{"compound": "trigonal Se", "space_group": "P3₂21", "method": "PBEsol", "calculated widest gap in the density of states around E_F [eV]": 0.346, "calculated gap between the highest occupied and lowest unoccupied levels [eV]": 0.346, "experiment": "band gap 1.74 eV"}
{"compound": "MgHgZnTe₃(112̄0) surface", "space_group": "P3m1", "system": "film 11.2 angstroms in thickness", "method": "r2SCAN", "electron affinity [eV]": 3.85}
{"compound": "In₂AlP₃(010) surface", "space_group": "Imm2", "system": "film 18.2 angstroms in thickness", "method": "PBEsol", "avg. NN distance r_NN [Å]": 2.422, "distance between the top and bottom atomic planes of the slab [Å]": 16.46, "min. internuclear distance [Å]": 2.357}
{"compound": "RuPb2", "space_group": "P42/mnm", "system": "(100) surface, 6.7 Å film", "method": "PBEsol", "DOS within ~0.2 eV of E_F [states/eV per atom]": 0.589}
{"compound": "TlBiS₂(112̄0) surface", "space_group": "R3̄m", "system": "film 4.1 angstroms in thickness", "method": "PBEsol", "VBM depth below vacuum [eV]": 5.00}
{"compound": "MgAg2Cd", "space_group": "Fm-3m", "system": "(110) surface, 9.3 Å film", "method": "LDA (VWN)", "remark": "doubtful: it includes the strain energy of another functional's geometry", "surface energy γ [J/m2]": 1.07}
{"compound": "ordered Ta₀.₅Nb₀.₅N(110) surface", "space_group": "Cmc2₁", "system": "film 4.1 angstroms in thickness", "method": "r²SCAN+SOC", "remark": "doubtful: it includes the strain energy of another functional's geometry", "surface energy γ [J/m2]": 2.93}
{"compound": "PbGe", "space_group": "F-43m", "system": "(110) surface, 11.4 Å film", "method": "PBE", "WF [eV]": 4.28}
{"compound": "PtGe4", "space_group": "P4/nbm", "system": "(101) surface, 3.8 Å film", "method": "PBEsol", "WF [eV]": 4.40}
{"compound": "CuPt-ordered Ga₀.₅Al₀.₅As(112̄0) surface", "space_group": "R3m", "system": "film 6.0 angstroms in thickness", "method": "PBEsol", "avg. NN distance r_NN [Å]": 2.453, "distance between the top and bottom atomic planes of the slab [Å]": 4.504, "min. internuclear distance [Å]": 2.439}
{"compound": "Ga₂AlSb₃", "space_group": "Pm", "system": "neutral Sb-site vacancy (VSb) (site 4 of 6), 24-atom cell, μ_i = μ_i(pure element)", "method": "LDA", "remark": "doubtful: it includes the strain energy of another functional's geometry", "formation energy [eV]": 3.09}
{"compound": "MnZn", "space_group": "Pm-3m", "system": "(110) surface, 17.0 Å film", "method": "PET-OMat-S (machine-learned potential)", "remark": "not the ground state", "surface energy γ [J/m2]": 1.40}
{"compound": "CuRu3", "space_group": "Pm-3m", "system": "(111) surface, 6.5 Å film", "method": "PBEsol", "magnetic moment per atom [μB/atom]": 0.23}
{"compound": "TaNbPt2SSe7", "space_group": "Pm", "method": "PBEsol", "remark": "doubtful: it includes the strain energy of another functional's geometry", "enthalpy of formation [eV/atom]": -0.56}
{"compound": "Mg2GeSiN4", "space_group": "Pc", "system": "neutral Ge-on-N antisite (site 2 of 4), 32-atom cell", "method": "PBE", "average outward displacement of the defect's nearest neighbors [Å]": 0.362, "largest displacement magnitude among host-lattice atoms [Å]": 0.618}
{"compound": "GaAlNAs", "space_group": "P3m1", "method": "MACE-MPA-0 (machine-learned potential)", "average volume per atom [Å³/atom]": 16.7}